Pd-Ni compound PdNi (space group No. 221); DFT-r2SCAN; net magnetic moment: 0.57 μB/atom